Simulation summary

crystal & case & theory & remark & result \\
\hline
low-density a-InGaZnO$_4$ (ρ = 4.75 g/cm³) & O vacancy holding one H (charge 0; as H on metal; the missing O was bonded to 2 In and 1 Zn; nearest metals In at 2.1 Å, Zn at 2.2 Å, In at 2.4 Å, Ga at 3.1 Å and Ga at 3.8 Å) & HSE06 on r²SCAN geometries & not checked against measurements; a learned potential made the glass; it may ionize in a larger cell; this form is never the stable one in HSE06 & square root of the second central moment of the full EPR spectrum due to In, Ga and H hyperfine interactions 740.4 mT; residual In, Ga and H hyperfine-induced ESR width without the dominant nucleus (SD of the full spectrum about its centre) 38.4 mT; spin participation ratio (as a fraction of a cell of about 170 atoms) 0.021 \\
amorphous Ga-Zn mixed oxide with a molar Ga-to-Zn ratio of 1:1 & O vacancy holding one H (charge 0; as H on metal; the missing O was bonded to 1 Ga and 2 Zn; nearest metals Zn at 1.6 Å, Ga at 1.9 Å, Zn at 1.9 Å, Ga at 3.3 Å and Ga at 3.4 Å) & LAK on r²SCAN geometries & not checked against measurements; a learned potential made the glass; this form is never the stable one in HSE06 & square root of the second central moment of the full EPR spectrum due to In, Ga and H hyperfine interactions 133.2 mT; residual In, Ga and H hyperfine-induced ESR width without the dominant nucleus (SD of the full spectrum about its centre) 6.0 mT; spin participation ratio (as a fraction of a cell of about 160 atoms) 0.031 \\
amorphous multicomponent oxide with In, Ga and Zn cations in a mole ratio of 3:2:1 & O vacancy holding one H (charge 0; as H on metal; the missing O was bonded to 1 In, 1 Ga and 2 Zn; nearest metals Zn at 1.9 Å, Ga at 1.9 Å, Zn at 2.4 Å, In at 2.4 Å and Ga at 2.6 Å) & LAK on r²SCAN geometries & not checked against measurements; a learned potential made the glass; this form is never the stable one in HSE06 & square root of the second central moment of the full EPR spectrum due to In, Ga and H hyperfine interactions 78.4 mT; residual In, Ga and H hyperfine-induced ESR width without the dominant nucleus (SD of the full spectrum about its centre) 5.5 mT; spin participation ratio (as a fraction of a cell of about 170 atoms) 0.038 \\
amorphous In-Zn mixed oxide with a molar In-to-Zn ratio of 1:5 & O vacancy with one H 2.1 Å away (charge 0; as H on metal; the missing O was bonded to 4 Zn; the metals nearest to the vacant site are Zn at 1.9 Å, Zn at 2.0 Å, Zn at 2.1 Å, Zn at 2.4 Å and Zn at 2.7 Å) & LAK on r²SCAN geometries & not checked against measurements; a learned potential made the glass; it may ionize in a larger cell; this form is never the stable one in HSE06 & square root of the second central moment of the full EPR spectrum due to In, Ga and H hyperfine interactions 12.3 mT; residual In, Ga and H hyperfine-induced ESR width without the dominant nucleus (SD of the full spectrum about its centre) 5.6 mT; spin participation ratio (as a fraction of a cell of about 150 atoms) 0.081 \\
amorphous multicomponent oxide with In, Ga and Zn cations in a mole ratio of 2:1:1 & O vacancy with one H 3.4 Å away (charge 0; as H on metal; the missing O was bonded to 3 In and 1 Zn; the metals nearest to the vacant site are Ga at 1.7 Å, In at 1.8 Å, In at 2.3 Å, Zn at 2.9 Å and In at 3.6 Å) & LAK on r²SCAN geometries & not checked against measurements; a learned potential made the glass; this form is never the stable one in HSE06 & square root of the second central moment of the full EPR spectrum due to In, Ga and H hyperfine interactions 111.4 mT; residual In, Ga and H hyperfine-induced ESR width without the dominant nucleus (SD of the full spectrum about its centre) 50.0 mT; spin participation ratio (as a fraction of a cell of about 170 atoms) 0.039 \\
amorphous Ga-Zn mixed oxide with a molar Ga-to-Zn ratio of 2:1 & O vacancy with one H 3.6 Å away (charge 0; as H on metal; the missing O was bonded to 2 Ga and 1 Zn; the metals nearest to the vacant site are Ga at 1.6 Å, Ga at 1.8 Å, Zn at 2.1 Å, Ga at 3.2 Å and Ga at 3.3 Å) & r2SCAN meta-GGA & not checked against measurements; a learned potential made the glass; this form is never the stable one in HSE06 & square root of the second central moment of the full EPR spectrum due to In, Ga and H hyperfine interactions 52.3 mT; residual In, Ga and H hyperfine-induced ESR width without the dominant nucleus (SD of the full spectrum about its centre) 32.1 mT; spin participation ratio (as a fraction of a cell of about 170 atoms) 0.048 \\
amorphous Ga-Zn mixed oxide with a molar Ga-to-Zn ratio of 5:1 & interstitial H (charge 0; with a neutral H atom or a hole on O) & LAK on r²SCAN geometries & not checked against measurements; a learned potential made the glass; such forms are almost never the stable ones & site-averaged root-mean-square width of the overall ESR hyperfine envelope from In, Ga and H nuclei (6 sites) 21.2 mT; narrowest overall EPR linewidth (standard deviation) from In, Ga and H hyperfine interactions across 6 sites 19.7 mT; square root of the second central moment of the full In, Ga and H EPR hyperfine pattern, maximum over 6 sites 22.7 mT; 1σ spread over 6 sites in the rms width of the full EPR spectrum due to In, Ga and H hyperfine splittings 1.0 mT \\
amorphous In-Ga-Zn oxide (In:Ga:Zn = 1:4:1) & O vacancy holding one H (charge 0; with one electron trapped on metals) & r2SCAN meta-GGA & not checked against measurements; a learned potential made the glass; such forms are almost never the stable ones; most sites may ionize in a larger cell; some sites aren't minima in HSE06; some sites have a separate and much higher structure than the next lower charge's & site-averaged root-mean-square width of the overall ESR hyperfine envelope from In, Ga and H nuclei (21 sites) 208.6 mT; narrowest overall EPR linewidth (standard deviation) from In, Ga and H hyperfine interactions across 21 sites 49.1 mT; square root of the second central moment of the full In, Ga and H EPR hyperfine pattern, maximum over 21 sites 745.5 mT; 1σ spread over 21 sites in the rms width of the full EPR spectrum due to In, Ga and H hyperfine splittings 211.2 mT \\
amorphous multicomponent oxide with In, Ga and Zn cations in a mole ratio of 3:1:1 & O vacancy holding one H (charge 0; with one electron trapped on metals) & HSE06 on r²SCAN geometries & not checked against measurements; a learned potential made the glass; such forms are almost never the stable ones; most sites may ionize in a larger cell; some sites aren't minima in HSE06; some sites have a separate and much higher structure than the next lower charge's & site-averaged root-mean-square width of the overall ESR hyperfine envelope from In, Ga and H nuclei (12 sites) 326.4 mT; narrowest overall EPR linewidth (standard deviation) from In, Ga and H hyperfine interactions across 12 sites 102.1 mT; square root of the second central moment of the full In, Ga and H EPR hyperfine pattern, maximum over 12 sites 516.8 mT; 1σ spread over 12 sites in the rms width of the full EPR spectrum due to In, Ga and H hyperfine splittings 158.8 mT \\
amorphous In-Ga mixed oxide with a molar In-to-Ga ratio of 1:5 & O vacancy with one H 2.8 Å away (charge 0; as H on metal; the missing O was bonded to 1 In and 2 Ga; the metals nearest to the vacant site are Ga at 2.1 Å, In at 2.2 Å, Ga at 2.6 Å, In at 2.8 Å and Ga at 3.2 Å) & LAK on r²SCAN geometries & not checked against measurements; a learned potential made the glass; this form is never the stable one in HSE06 & square root of the second central moment of the full EPR spectrum due to In, Ga and H hyperfine interactions 477.2 mT; residual In, Ga and H hyperfine-induced ESR width without the dominant nucleus (SD of the full spectrum about its centre) 57.9 mT; spin participation ratio (as a fraction of a cell of about 180 atoms) 0.035 \\
amorphous multicomponent oxide with In, Ga and Zn cations in a mole ratio of 2:3:1 & O vacancy with one H 2.3 Å away (charge 0; as H on metal; the missing O was bonded to 2 In and 1 Ga; the metals nearest to the vacant site are Ga at 1.7 Å, In at 1.8 Å, In at 2.5 Å, Ga at 2.9 Å and Zn at 3.1 Å) & LAK on r²SCAN geometries & not checked against measurements; a learned potential made the glass; this form is never the stable one in HSE06 & square root of the second central moment of the full EPR spectrum due to In, Ga and H hyperfine interactions 137.0 mT; residual In, Ga and H hyperfine-induced ESR width without the dominant nucleus (SD of the full spectrum about its centre) 48.0 mT; spin participation ratio (as a fraction of a cell of about 170 atoms) 0.059 \\